CaZrO3 in R-3 | r²SCAN | total magnetic moment per atom: 0.00 Bohr magnetons per atom
HgAl2SiP4 in I-42m, (100) surface plane | r²SCAN | specific surface energy: 0.99 J/m2